DFT results

compound, system, functional, remark, potential step at an electron density of 3×10¹³ cm⁻² [mV]
4-monolayer WS₂ film in the AbA/BcB/CaC/AbA configuration, "stacking written from the bottom layer up, anion sites capitalized, field-effect doping with two symmetric gates, 300 K electronic temperature, no relaxation upon doping, top vacuum referenced to bottom vacuum, both extrapolated to the midpoint between the two surface atomic planes", rev-vdW-DF2 with spin-orbit coupling, the same calculation in r2SCAN+rVV10 missed its lab check, -21.8